Task: estimate the r2SCAN result for Zr-doped Σ3 (111)[1-10] symmetric tilt grain boundary of fcc Al (one solute per 0.83 nm² of boundary area) (remark: not checked against measurements; may depend on the cell's size).
Answer: surface binding energy of the solute relative to a substitutional site in bulk Al, negative for binding, for the site inherited from the cleaved boundary 0.06 eV